We ran harmonic transition-state theory on optB88-vdW//rev-vdW-DF2 on HCl* → Cl* + H* on Cl-precovered Mo(110) (5.3 Cl atoms/nm²) (1.12 nm² surface supercell) (remark: the same calculation in rev-vdW-DF2 missed its lab check on clean surfaces' barriers; any barrier to entering the layer is left out; the saddle is mainly another motion than the bond's breaking) and found that its log10(reaction probability per collision from the gas) at 300 °C, site blocking by the layer ignored is -0.9.